[LAK on r2SCAN geometries] non-crystalline InGaZnO4 formed by cooling at 3 kelvin per picosecond, O atom (bonded to 2 In, 1 Ga and 1 Zn; to 1 In, 1 Ga and 1 Zn without the defect; 3.04 Å from the defect) at an O vacancy holding one H (charge -1; as H on metal; the missing O was bonded to 2 In and 1 Zn; nearest metals Zn at 1.4 Å, Ga at 1.5 Å, In at 2.4 Å, Zn at 2.9 Å and Zn at 3.5 Å) (remark: such values missed their lab check; a learned potential made the glass; metals trap two of the electrons, and in HSE06 such forms are almost never as stable as charge +1; the sign means little, as η is near 1): quadrupole coupling C_Q of ¹⁷O = -3.21 MHz